First-principles data

| Compound | Space group | Case | Method | Remark | Result |
|---|---|---|---|---|---|
| MgZn3Se4 | I-42m, No. 121 | - | r²SCAN | - | formation energy per atom -0.99 eV atom⁻¹ |
| TaMo3PdHg | P2/m, No. 10 | - | r²SCAN | - | bulk elastic modulus 195 GPa |
| Mg2TlSn2As5 | P-4, No. 81 | (2 1 0) face | r²SCAN+rVV10 | may be polar | surface energy per unit area 0.78 J/m^2 |
| Y3ZnPO3F2 | P4/nmm, No. 129 | - | r²SCAN | - | V/N 14.5 Å³ per atom |
| Mn2Co3Sb4 | P4_2/m, No. 84 | - | r²SCAN | - | bulk elastic modulus 60 GPa |
| CdBe2S3 | Cmc2_1, No. 36 | - | HSE | - | calculated Eg 4.23 eV |
| Ta3W5Mo4 | C2/m | - | r²SCAN | - | net magnetization 0.00 μB/atom |
| HgCd3Zn2Te2Se4 | Pm, No. 6 | - | r²SCAN+rVV10 | - | V/N 28.3 Å³ per atom |
| AsSe2 | C2, No. 5 | - | r²SCAN+rVV10 | - | formation energy per atom -0.09 eV atom⁻¹ |
| Zn2Be3Te5 | C2 | - | DD-r²SCANH with spin-orbit coupling | - | calculated Eg 2.79 eV |
| Ni3RuPt2 | C2/m | - | r²SCAN | - | V/N 13.0 Å³ per atom |
| cubic perovskite BaZrO3 | - | neutral O vacancy defect, at the O-rich extreme | HSE | - | energy of formation 6.70 eV |